Task: estimate the r2SCAN-D4//ωB97X-D3(BJ) result for gaseous Fe(iPr-amd)2 (name: bis(N,N'-diisopropylacetamidinato)iron).
Answer: E(triplet) − E(quintet) 0.43 eV